Computed values

Q: What does PBEsol on HSE06 geometries give for a nitrogen-for-oxygen substitution complexed with a nitrogen-for-oxygen substitution in MgO (spin-1/2 center with charge +3 and roughly C_2v symmetry)?
A: The sum of Mg atomic spin populations is 0.11 electrons, the sum of N atomic spin populations is 0.80 electrons and the sum of O atomic spin populations is 0.09 electrons.